Relaxed structures from a DFT study of Ge on Si's site at the perfect 60° dislocation in Si (Fd-3m)

They can include metastable forms and reference structures, such as a clean host or a free molecule. Learned potentials proposed many of the starting structures, and made any amorphous part.

The defect in the dipole's cell (GeSi575), relaxed in r2SCAN:
576
Lattice="18.2425 -18.9558 -1.0481 21.6862 18.9558 0.6063 0 0 15.3992" pbc="T T T"
Si 23.821 -0.401 -0.182
Si 25.957 0.45 -0.19
Si 17.626 -2.762 -0.061
Si 19.821 -16.201 0.008
Si 22.107 -15.403 0.021
Si 22.259 -5.926 0.049
Si 15.477 -3.598 0.006
Si 22.101 -3.56 -0.032
Si 24.308 -2.739 -0.012
Si 15.481 -15.433 0.065
Si 15.636 -13.082 0.133
Si 22.273 -13.034 0.07
Si 17.841 -12.251 0.087
Si 24.547 -12.271 0.111
Si 17.889 -9.891 0.105
Si 24.593 -9.876 0.108
Si 20.1 -9.086 0.081
Si 13.499 -6.833 0.144
Si 20.048 -6.723 0.05
Si 26.842 -6.649 0.122
Si 15.641 -5.951 0.086
Si 29.092 -3.303 0.145
Si 11.299 -3.18 0.142
Si 13.54 -9.151 0.173
Si 26.85 -9.076 0.167
Si 29.094 -5.758 0.185
Si 11.34 -9.881 0.341
Si 31.538 -2.632 0.349
Si 10.893 -0.932 0.33
Si 32.23 -0.322 0.444
Si 9.128 -6.143 0.481
Si 38.795 -0.425 0.511
Si 34.505 0.398 0.514
Si 6.913 -6.783 0.603
Si 9.144 -3.857 0.586
Si 34.948 2.733 0.727
Si 4.991 -2.747 0.755
Si 30.793 3.843 0.895
Si 33.024 6.769 0.878
Si 5.435 -0.412 0.968
Si 7.71 0.309 1.038
Si 1.146 0.412 0.972
Si 30.809 6.129 1
Si 29.045 0.916 1.15
Si 8.4 2.618 1.133
Si 28.597 9.867 1.14
Si 28.638 3.165 1.339
Si 10.842 3.288 1.341
Si 10.842 5.742 1.296
Si 26.437 6.819 1.337
Si 13.088 9.056 1.316
Si 26.397 9.137 1.308
Si 24.302 13.068 1.348
Si 17.677 5.911 1.433
Si 24.295 5.939 1.396
Si 13.095 6.631 1.36
Si 19.888 6.709 1.431
Si 19.836 9.072 1.4
Si 15.344 9.86 1.374
Si 22.047 9.877 1.376
Si 22.096 12.237 1.394
Si 15.391 12.256 1.371
Si 17.665 13.02 1.412
Si 24.458 15.419 1.417
Si 15.623 2.724 1.495
Si 22.309 2.748 1.543
Si 17.83 3.546 1.515
Si 24.457 3.587 1.476
Si 17.836 15.388 1.463
Si 20.12 16.187 1.475
Si 13.975 -0.459 1.674
Si 20.538 -0.413 1.727
Si 16.114 0.387 1.663
Si 22.714 0.406 1.735
Si 27.183 -0.292 1.755
Si 18.757 -15.4 1.945
Si 18.754 -3.569 1.88
Si 25.542 -3.497 1.943
Si 14.376 -2.809 1.926
Si 20.937 -2.761 1.87
Si 16.52 -16.238 1.968
Si 18.928 -13.039 2.001
Si 21.167 -12.238 1.996
Si 21.219 -9.871 2.005
Si 16.795 -9.099 2.036
Si 23.457 -9.081 2.022
Si 16.737 -6.745 2.011
Si 23.419 -6.701 1.985
Si 18.921 -5.929 1.967
Si 25.653 -5.883 2.023
Si 12.364 -3.908 2.046
Si 27.784 -2.607 2.003
Si 14.575 -12.262 2.066
Si 14.611 -9.926 2.095
Si 27.974 -9.922 2.111
Si 30.228 -6.619 2.135
Si 12.435 -6.19 2.122
Si 32.518 -5.88 2.243
Si 10.236 -9.163 2.304
Si 32.638 -3.493 2.281
Si 34.987 -2.762 2.346
Si 31.168 0.713 2.265
Si 10.23 -6.863 2.366
Si 35.5 -0.431 2.436
Si 8.125 -2.952 2.546
Si 37.77 0.38 2.454
Si 5.865 -5.963 2.551
Si 5.939 -3.637 2.648
Si 33.955 3.614 2.669
Si 10.846 -0.899 2.775
Si 31.751 2.937 2.761
Si 34.055 5.944 2.774
Si 2.19 -0.398 2.897
Si 4.478 0.405 2.936
Si 8.568 -0.67 2.958
Si 4.953 2.742 2.994
Si 29.716 6.829 2.976
Si 29.697 9.131 3.036
Si 7.299 3.464 3.059
Si 7.42 5.855 3.093
Si 27.55 6.05 3.243
Si 9.709 6.598 3.197
Si 11.962 9.902 3.22
Si 25.308 9.936 3.226
Si 12.15 2.623 3.322
Si 14.287 5.875 3.306
Si 16.521 6.69 3.345
Si 23.189 6.729 3.319
Si 16.482 9.071 3.309
Si 23.136 9.083 3.294
Si 18.721 9.858 3.325
Si 18.773 12.227 3.334
Si 25.344 12.262 3.259
Si 21.014 13.028 3.33
Si 25.557 2.799 3.417
Si 14.397 3.492 3.384
Si 21.174 3.558 3.447
Si 27.645 3.725 3.371
Si 21.006 5.917 3.363
Si 21.191 15.389 3.389
Si 23.434 16.22 3.371
Si 12.69 0.304 3.502
Si 18.992 2.747 3.462
Si 17.221 -0.425 3.63
Si 19.384 0.4 3.623
Si 23.925 -0.39 3.682
Si 26.092 0.49 3.683
Si 22.108 -3.554 3.815
Si 17.633 -2.768 3.795
Si 24.323 -2.739 3.837
Si 19.821 -16.198 3.859
Si 15.465 -15.432 3.9
Si 22.104 -15.395 3.87
Si 22.271 -13.029 3.919
Si 17.84 -12.252 3.934
Si 20.1 -9.085 3.929
Si 20.049 -6.72 3.896
Si 15.64 -5.958 3.941
Si 22.262 -5.922 3.896
Si 15.487 -3.603 3.851
Si 11.221 -2.999 3.856
Si 15.629 -13.078 3.971
Si 24.545 -12.267 3.958
Si 17.888 -9.891 3.954
Si 24.592 -9.874 3.956
Si 26.848 -9.076 4.015
Si 13.512 -6.873 4.049
Si 26.839 -6.65 3.97
Si 29.089 -5.762 4.031
Si 29.079 -3.311 3.98
Si 13.543 -9.184 4.053
Si 11.337 -9.905 4.197
Si 31.504 -2.639 4.188
Si 32.058 -0.302 4.206
Si 9.137 -6.097 4.318
Si 34.402 0.409 4.323
Si 6.923 -6.756 4.445
Si 9.136 -3.799 4.41
Si 38.806 -0.431 4.365
Si 5.016 -2.748 4.621
Si 34.922 2.734 4.56
Si 33.014 6.742 4.736
Si 1.134 0.417 4.816
Si 30.801 3.784 4.77
Si 5.536 -0.423 4.858
Si 30.8 6.083 4.862
Si 7.88 0.288 4.975
Si 8.433 2.625 4.993
Si 28.6 9.891 4.984
Si 10.848 5.747 5.15
Si 26.425 6.859 5.132
Si 26.394 9.169 5.128
Si 10.857 3.296 5.2
Si 24.296 5.945 5.239
Si 13.098 6.635 5.21
Si 13.089 9.061 5.165
Si 15.344 9.86 5.225
Si 22.048 9.877 5.227
Si 22.098 12.238 5.247
Si 15.392 12.253 5.223
Si 24.308 13.064 5.21
Si 15.612 2.723 5.342
Si 28.715 2.985 5.325
Si 24.447 3.591 5.328
Si 17.674 5.907 5.284
Si 19.886 6.706 5.284
Si 19.836 9.071 5.252
Si 17.666 13.015 5.262
Si 17.834 15.381 5.311
Si 24.474 15.418 5.281
Si 20.118 16.184 5.322
Si 22.301 2.754 5.385
Si 17.827 3.54 5.366
Si 13.844 -0.504 5.497
Si 16.01 0.375 5.498
Si 22.712 0.411 5.549
Si 20.55 -0.414 5.557
Si 18.759 -3.572 5.732
Si 20.94 -2.762 5.717
Si 27.246 -0.318 5.677
Si 16.505 -16.234 5.81
Si 18.749 -15.403 5.793
Si 21.164 -12.242 5.847
Si 23.415 -6.705 5.836
Si 18.929 -5.931 5.818
Si 12.292 -3.739 5.809
Si 25.538 -3.507 5.795
Si 14.378 -2.812 5.763
Si 18.924 -13.042 5.851
Si 14.593 -12.276 5.922
Si 21.216 -9.873 5.856
Si 16.8 -9.096 5.886
Si 23.455 -9.086 5.873
Si 16.746 -6.742 5.862
Si 12.387 -6.064 5.938
Si 25.65 -5.891 5.875
Si 27.786 -2.638 5.854
Si 14.629 -9.95 5.954
Si 27.975 -9.917 5.96
Si 30.228 -6.612 5.985
Si 10.24 -9.145 6.145
Si 32.517 -5.87 6.089
Si 32.638 -3.478 6.123
Si 10.221 -6.843 6.205
Si 34.986 -2.756 6.188
Si 35.461 -0.419 6.245
Si 31.368 0.656 6.223
Si 37.75 0.384 6.284
Si 5.882 -5.958 6.407
Si 8.187 -2.951 6.42
Si 29.09 0.884 6.405
Si 5.983 -3.628 6.512
Si 33.999 3.623 6.533
Si 31.812 2.938 6.634
Si 34.072 5.949 6.629
Si 2.17 -0.394 6.727
Si 4.439 0.417 6.746
Si 4.952 2.748 6.835
Si 29.707 6.849 6.815
Si 8.77 -0.727 6.916
Si 7.299 3.479 6.9
Si 7.418 5.866 6.938
Si 29.701 9.149 6.876
Si 9.708 6.604 7.045
Si 27.572 3.894 7.134
Si 27.502 6.176 7.059
Si 23.142 9.084 7.145
Si 11.963 9.907 7.07
Si 25.326 9.911 7.086
Si 25.362 12.248 7.115
Si 12.152 2.592 7.18
Si 14.393 3.482 7.237
Si 14.283 5.867 7.157
Si 21.015 5.915 7.214
Si 16.517 6.686 7.195
Si 23.199 6.731 7.169
Si 16.48 9.066 7.158
Si 18.718 9.856 7.175
Si 18.771 12.224 7.185
Si 21.01 13.025 7.18
Si 21.184 15.385 7.235
Si 23.42 16.224 7.212
Si 18.996 2.747 7.312
Si 25.558 2.799 7.253
Si 21.18 3.555 7.301
Si 17.221 -0.42 7.446
Si 12.753 0.277 7.425
Si 23.82 -0.401 7.516
Si 19.396 0.399 7.453
Si 25.956 0.45 7.501
Si 17.626 -2.762 7.638
Si 19.821 -16.201 7.707
Si 22.107 -15.403 7.72
Si 20.048 -6.723 7.749
Si 22.259 -5.926 7.748
Si 15.477 -3.598 7.706
Si 22.101 -3.56 7.663
Si 24.307 -2.739 7.682
Si 15.481 -15.433 7.764
Si 15.635 -13.082 7.833
Si 22.273 -13.034 7.77
Si 17.841 -12.251 7.787
Si 24.547 -12.271 7.81
Si 17.889 -9.891 7.805
Si 24.593 -9.876 7.807
Si 20.1 -9.086 7.78
Si 13.499 -6.833 7.844
Si 26.842 -6.649 7.821
Si 15.641 -5.951 7.786
Si 29.092 -3.302 7.831
Si 11.298 -3.18 7.842
Si 13.54 -9.151 7.873
Si 26.85 -9.076 7.866
Si 29.094 -5.758 7.886
Si 11.34 -9.881 8.041
Si 31.537 -2.632 8.05
Si 10.893 -0.932 8.03
Si 32.228 -0.322 8.144
Si 9.128 -6.143 8.181
Si 38.795 -0.426 8.208
Si 34.503 0.398 8.214
Si 6.913 -6.783 8.303
Si 9.144 -3.857 8.286
Si 34.947 2.733 8.426
Si 4.991 -2.747 8.454
Si 30.793 3.844 8.594
Si 33.024 6.77 8.578
Si 5.435 -0.412 8.667
Si 7.71 0.309 8.737
Si 1.146 0.412 8.671
Si 30.809 6.129 8.7
Si 8.4 2.618 8.832
Si 28.597 9.867 8.84
Si 29.043 0.918 8.85
Si 28.639 3.166 9.038
Si 10.842 3.288 9.041
Si 10.841 5.742 8.995
Si 26.437 6.819 9.037
Si 13.088 9.056 9.012
Si 26.397 9.137 9.007
Si 24.302 13.068 9.048
Si 17.677 5.911 9.132
Si 24.295 5.937 9.095
Si 13.095 6.631 9.058
Si 19.888 6.709 9.131
Si 19.837 9.072 9.1
Si 15.344 9.861 9.073
Si 22.048 9.877 9.075
Si 22.096 12.237 9.094
Si 15.39 12.256 9.07
Si 17.665 13.02 9.111
Si 24.458 15.419 9.116
Si 15.623 2.724 9.194
Si 22.309 2.748 9.242
Si 17.83 3.545 9.214
Si 24.458 3.585 9.174
Si 17.836 15.388 9.158
Si 20.121 16.187 9.172
Si 13.976 -0.459 9.374
Si 20.538 -0.413 9.426
Si 27.175 -0.283 9.447
Si 16.114 0.387 9.362
Si 22.714 0.406 9.434
Si 18.757 -15.399 9.644
Si 18.755 -3.569 9.579
Si 25.534 -3.498 9.637
Si 14.376 -2.809 9.626
Si 20.939 -2.761 9.568
Si 16.521 -16.238 9.667
Si 18.928 -13.039 9.7
Si 21.167 -12.239 9.695
Si 21.219 -9.871 9.705
Si 16.795 -9.099 9.735
Si 23.457 -9.081 9.722
Si 16.737 -6.745 9.711
Si 23.419 -6.701 9.685
Si 18.921 -5.929 9.667
Si 25.654 -5.884 9.722
Si 12.364 -3.908 9.746
Si 27.763 -2.595 9.667
Si 14.575 -12.262 9.766
Si 14.611 -9.926 9.794
Si 27.974 -9.924 9.81
Si 30.231 -6.628 9.831
Si 12.435 -6.19 9.821
Si 32.52 -5.881 9.944
Si 10.236 -9.163 10.004
Si 32.65 -3.494 9.976
Si 34.995 -2.762 10.043
Si 31.167 0.713 9.966
Si 10.23 -6.863 10.066
Si 35.503 -0.43 10.134
Si 8.125 -2.952 10.246
Si 37.772 0.381 10.152
Si 5.865 -5.963 10.251
Si 5.939 -3.637 10.347
Si 33.955 3.614 10.369
Si 10.846 -0.899 10.475
Si 31.75 2.938 10.46
Si 34.055 5.944 10.473
Si 2.189 -0.399 10.596
Si 4.478 0.405 10.635
Si 8.568 -0.67 10.658
Si 4.952 2.741 10.693
Si 29.716 6.829 10.675
Si 29.697 9.131 10.736
Si 7.299 3.463 10.759
Si 7.419 5.855 10.792
Si 27.55 6.05 10.942
Si 9.708 6.596 10.896
Si 11.964 9.896 10.917
Si 25.308 9.936 10.926
Si 12.15 2.623 11.021
Si 14.287 5.875 11.005
Si 16.521 6.69 11.044
Si 23.19 6.728 11.018
Si 16.482 9.071 11.007
Si 23.136 9.082 10.994
Si 18.721 9.859 11.024
Si 18.774 12.227 11.033
Si 25.344 12.262 10.958
Si 21.014 13.028 11.029
Si 25.557 2.799 11.118
Si 14.397 3.492 11.083
Si 21.175 3.558 11.147
Si 27.645 3.725 11.071
Si 21.007 5.916 11.062
Si 21.191 15.389 11.087
Si 23.434 16.219 11.07
Si 12.69 0.304 11.202
Si 18.993 2.747 11.161
Si 17.222 -0.425 11.33
Si 19.385 0.4 11.322
Si 23.924 -0.39 11.382
Si 26.09 0.49 11.383
Si 22.108 -3.554 11.515
Si 17.634 -2.768 11.495
Si 24.323 -2.738 11.537
Si 19.821 -16.198 11.558
Si 15.468 -15.43 11.6
Si 22.103 -15.396 11.57
Si 22.27 -13.031 11.619
Si 17.84 -12.252 11.634
Si 20.101 -9.085 11.629
Si 20.05 -6.72 11.596
Si 15.64 -5.958 11.641
Si 22.263 -5.922 11.596
Si 15.488 -3.603 11.551
Si 11.221 -2.999 11.555
Si 15.63 -13.076 11.671
Si 24.544 -12.269 11.658
Si 17.889 -9.891 11.653
Si 24.59 -9.878 11.655
Si 26.846 -9.082 11.715
Si 13.512 -6.873 11.748
Si 26.835 -6.659 11.67
Si 29.09 -5.798 11.731
Ge 29.087 -3.304 11.676
Si 13.543 -9.183 11.752
Si 11.337 -9.905 11.896
Si 31.548 -2.628 11.89
Si 32.072 -0.293 11.906
Si 9.137 -6.097 12.018
Si 34.412 0.415 12.023
Si 6.923 -6.756 12.144
Si 9.136 -3.799 12.11
Si 38.806 -0.431 12.064
Si 5.016 -2.748 12.32
Si 34.926 2.738 12.26
Si 33.014 6.742 12.436
Si 1.134 0.417 12.516
Si 30.801 3.785 12.47
Si 5.536 -0.423 12.557
Si 30.8 6.083 12.562
Si 7.88 0.288 12.675
Si 8.433 2.624 12.693
Si 28.6 9.891 12.684
Si 10.848 5.746 12.85
Si 26.425 6.859 12.832
Si 26.394 9.169 12.827
Si 10.857 3.296 12.899
Si 24.296 5.944 12.939
Si 13.098 6.634 12.91
Si 13.089 9.059 12.865
Si 15.345 9.859 12.924
Si 22.048 9.877 12.927
Si 22.098 12.238 12.946
Si 15.394 12.251 12.923
Si 24.308 13.064 12.909
Si 15.612 2.724 13.042
Si 28.716 2.985 13.025
Si 24.447 3.59 13.029
Si 17.674 5.907 12.984
Si 19.886 6.706 12.984
Si 19.836 9.071 12.951
Si 17.667 13.015 12.962
Si 17.837 15.381 13.011
Si 24.473 15.418 12.98
Si 20.119 16.183 13.022
Si 22.301 2.754 13.085
Si 17.827 3.54 13.065
Si 13.844 -0.504 13.196
Si 16.01 0.375 13.197
Si 20.55 -0.414 13.257
Si 22.713 0.411 13.25
Si 18.76 -3.572 13.433
Si 20.942 -2.761 13.419
Si 27.241 -0.312 13.383
Si 16.506 -16.233 13.51
Si 18.749 -15.403 13.493
Si 21.164 -12.242 13.547
Si 23.415 -6.706 13.536
Si 18.929 -5.931 13.517
Si 12.292 -3.739 13.509
Si 25.533 -3.508 13.5
Si 14.378 -2.812 13.463
Si 18.924 -13.042 13.551
Si 14.593 -12.276 13.622
Si 21.216 -9.873 13.556
Si 16.8 -9.096 13.586
Si 23.455 -9.086 13.572
Si 16.746 -6.742 13.561
Si 12.387 -6.064 13.637
Si 25.65 -5.891 13.575
Si 27.768 -2.627 13.586
Si 14.629 -9.95 13.654
Si 27.974 -9.919 13.66
Si 30.231 -6.621 13.687
Si 10.24 -9.145 13.844
Si 32.519 -5.871 13.788
Si 32.65 -3.479 13.828
Si 10.221 -6.843 13.905
Si 34.994 -2.756 13.89
Si 35.464 -0.418 13.946
Si 31.371 0.657 13.923
Si 37.752 0.385 13.984
Si 5.882 -5.958 14.107
Si 8.186 -2.951 14.119
Si 29.092 0.884 14.103
Si 5.983 -3.628 14.211
Si 34 3.623 14.233
Si 31.813 2.939 14.334
Si 34.073 5.95 14.329
Si 2.169 -0.394 14.427
Si 4.439 0.416 14.446
Si 4.951 2.747 14.535
Si 29.707 6.849 14.514
Si 8.77 -0.727 14.615
Si 7.299 3.478 14.6
Si 7.418 5.865 14.637
Si 29.701 9.149 14.576
Si 9.708 6.603 14.745
Si 27.572 3.894 14.834
Si 27.502 6.176 14.758
Si 23.142 9.085 14.845
Si 11.965 9.901 14.772
Si 25.326 9.912 14.786
Si 25.362 12.248 14.814
Si 12.152 2.592 14.88
Si 14.393 3.482 14.937
Si 14.283 5.867 14.858
Si 21.015 5.915 14.913
Si 16.517 6.686 14.895
Si 23.199 6.731 14.869
Si 16.48 9.066 14.858
Si 18.718 9.856 14.875
Si 18.771 12.224 14.885
Si 21.01 13.025 14.88
Si 21.183 15.385 14.936
Si 23.419 16.224 14.913
Si 18.996 2.747 15.011
Si 25.558 2.799 14.956
Si 21.18 3.555 15
Si 17.22 -0.42 15.145
Si 12.753 0.278 15.125
Si 19.396 0.399 15.153
